Simulation summary

CN₂Sr in C2/m by HSE06+BSE → ground-state direct-exciton binding energy 1.010 eV, RI at 589 nm (incl. excitons) 1.847
AlB₂GaN₄ in Amm2 by optB86b-vdW → G_Hill 177.1 GPa, VRH-averaged elastic modulus E 432.7 GPa, Hill-averaged Poisson ratio 0.222, empirically estimated Vickers hardness 26.74 GPa, polycrystalline longitudinal sound velocity 10.66 km s⁻¹